Computed values

According to PBEsol+SOC, TaTiCoIn (space group P4mm, #99) has a net magnetic moment of 0.18 μB per atom. According to r²SCAN, Sr2La2CuW2O12 (space group R-3m, #166) has a net magnetic moment of 0.05 μB per atom. At the HSE level, YMn3Ga9 (space group C2/m, #12) shows a net magnetic moment of 0.71 μB per atom. According to DFT-LDA, ReNiSn (space group P-43m, #215) (at 20 GPa) has a net magnetic moment of 0.00 μB per atom. At the rVV10 level, Cr2OTeI2 (space group Pmmn, #59) (at 1 GPa) shows a net magnetic moment of 0.78 μB per atom. According to r²SCAN, Fe2NiSn (space group P4/mmm, #123) (on the lattice of Ir2NiSn) has a net magnetic moment of 1.54 μB per atom. According to RS-DDH, PbMn2Cl6 (space group P-31m, #162) has a net magnetic moment of 1.11 μB per atom. At the GGA-PBEsol level, TiInF6 (space group R-3m, #166) (remark: doubtful) shows a net magnetic moment of 0.06 μB per atom. At the GGA-PBEsol level, CrGa3 (space group I4/mmm, #139) (on the lattice of CrAl3) shows a net magnetic moment of 0.54 μB per atom. At the r²SCAN level, PdPt4Ni3 (space group I4/mmm, #139) (+1.5% biaxial strain in the (110) plane, other dimensions held) shows a net magnetic moment of 0.59 μB per atom. At the DFT-LDA level, TiCoPtZn (space group F-43m) (remark: not the ground state) shows a net magnetic moment of 0.15 μB per atom. According to GGA-PBEsol, LuMn2B6 (space group Immm, #71) has a net magnetic moment of 0.12 μB per atom.